Simulation summary

Si-N bond breaking by H3PO4 + H3O⁺ (aqueous, SiO_xN_y cluster model Si(OSiH3)(NH2)2-NHSiH3), with 3 extra waters treated explicitly, 1 mol L⁻¹ preassembled etchant, via an associative path other than the lowest path identified by LC-ωPBE-D3(BJ)/SMD//B3LYP-D4 (remark: this method missed its lab check; ωB97M-V's Si-N barriers are far below those from measured etch rates) => Δ‡G at 25 °C (greatest increase from the reactants or any preceding local minimum) 42.3 kJ mol⁻¹
gas-phase protolysis Pt(CH3)2CpCl + HCl → Pt(CH3)CpCl2 + CH4 by r2SCAN-D4//ωB97X-D3(BJ) (remark: the same calculation in ωB97M-V missed its lab check on activation energies) => enthalpy change at 298 K from the separated reactants to the singlet activated complex of step 1 of 2 115.5 kJ mol⁻¹
Nb adatom on a free-standing h-BN monolayer with a 21.8° 5-7 grain boundary with N-N bonds by RPBE on r2SCAN+rVV10 geometries (remark: the same calculation in r2SCAN+rVV10 missed its lab check) => E_bind at the most favourable binding site, free-atom reference, positive when bound 3.60 eV, energy relative to an adatom on the pristine sheet at its deepest site -3.13 eV
gaseous Pd(CO)3, name: tricarbonylpalladium by CCSD(T)//ωB97X-D3(BJ) (remark: not checked against measurements) => vertical ionization potential 9.09 eV, adiabatic ionization energy 8.27 eV, vertical electron affinity (VEA) 0.57 eV, EA (adiabatic) 0.76 eV, VDE (anion) 0.83 eV
bare (110) surface of RuAl, ordered monolayer of the alkyne C14H26 (R-C≡CH → RCC* + ½ H2, R = dodecyl), molecules packed at 3.99 per nm², 1 to a cell by rev-vdW-DF2 (remark: this kind of calculation missed its lab check; r2SCAN+rVV10's magnetism here may be an artefact) => z_max(molecules) − z_max(uncoated surface), excluding H atoms 12.7 Å
α-cristobalite SiO2(101) with 4.9 single silanols per nm², band of the torsion of OH bonded to Si (one mode per cell) at the reacting site before the step Hf-O-H* + ZnEt2 → Hf-O-ZnEt* + C2H6 (earlier: HfCl4 binds at O-H and loses Cl as HCl, then H2O replaces the grafted group's Cl with OH, releasing HCl (three times)), 1.6 nm² cell by r2SCAN+rVV10 (remark: such values missed their lab check in r2SCAN+rVV10) => ω_harm 813 cm⁻¹
an O vacancy near the interface of nitrided SiO2 on the polar faces of 4H-SiC, 0.6 Å into the amorphous SiO2 from interface 2, the C face, (000-1), of 4H-SiC against nitrided SiO2, total charge 0, reaction: Si-C + H2O → Si-OH + H-C by HISS (remark: one path at one site in one model; an end point may not be fully relaxed; may include a change elsewhere in the stack; not checked against measurements) => apparent activation energy relative to the separated neutral site and gas-phase H2O 1.22 eV, energy of the final state with respect to the neutral site plus free H2O -0.98 eV
amorphous In-Ga-Zn oxide (In:Ga:Zn = 2:1:3), O atom (bonded to 4 Zn; 3.61 Å from the defect) at an O vacancy (charge +2; the missing O was bonded to 2 Ga and 1 Zn; nearest metals Ga at 1.4 Å, Zn at 2.2 Å, Ga at 2.5 Å, Zn at 2.7 Å and Zn at 2.8 Å) by LAK on r2SCAN geometries (remark: such values missed their lab check; a learned potential made the glass; includes a lasting rearrangement of the glass) => ¹⁷O C_Q -2.67 MHz
gas-phase dissociative electron attachment e⁻ + SbCl3(SMe2) → SbCl2(SMe2)⁻ (as loosely held pieces) + Cl by PBE0-D3(BJ)//ωB97X-D3(BJ) (remark: not checked against measurements; a ground state's spin is unsure) => minimum energy thermochemically required for the reaction at 0 K 1.67 eV
amorphous SiOCN containing 11 atomic percent hydrogen (modeled as Si40O40N18C10H14), reaction Si-O + H2S → Si-SH + H-O of one molecule with one Si-O bond, at one 1.68 Å bond picked for a low product, with the attacked Si bonded to 2 O, 1 N and 1 C, and the leaving O to 2 Si at an angle of 153° to the bond, with the molecule beside it, before it reacts by r2SCAN+rVV10 (remark: the glass is a bond-switching model) => partial charge of the attacked silicon from Bader analysis 3.04 e, Bader effective charge of the departing O atom -1.64 e, QTAIM charge of the molecule's S atom 0.03 e, net atomic charge of the transferred H from Bader analysis -0.01 e
Al2O3 layer on the 4H-SiC(0001) surface, Al atom (bonded to 2 O at 1.77 to 1.78 Å and 1 C at 1.97 Å; 1.9 Å from the defect's centre; 1.1 Å into the amorphous Al2O3 from the interface at the C face (000-1) of 4H-SiC) at an O vacancy (charge 0; 1.8 Å into the amorphous Al2O3 from the interface at the C face (000-1) of 4H-SiC) in a stack by PBEsol ΔSCF on HSE06 geometries (remark: atoms' shifts narrowly missed their lab check; one small model of the interface; the frozen core made Al's shifts 12% off in test molecules) => ΔBE(Al 2p) vs. the interior mean of defect-free amorphous Al2O3 -0.86 eV, initial-state part of ΔEB(Al 2p) w.r.t. the mean EB of interior sites in amorphous Al2O3 with the defect absent 0.14 eV, core-hole relaxation contribution to the Al 2p chemical shift vs. the defect-free a-Al2O3 interior average -1.00 eV
cleavage of the Si-N bond in Si(NH2)2(OH)-NH2 (Si3N4 cluster model) by aqueous F⁻ in the presence of NH4⁺, with 3 extra water molecules treated explicitly, 1 mol L⁻¹ preassembled etchant, via an associative pathway by PBE0-D3(BJ)/SMD//B3LYP-D4 (remark: this method missed its lab check; the change with temperature is unreliable; ωB97M-V's Si-N barriers are far below those from measured etch rates) => log10 of the Eyring rate constant per bond (s⁻¹) at 80 °C and 1 M preassociated etchant 6.2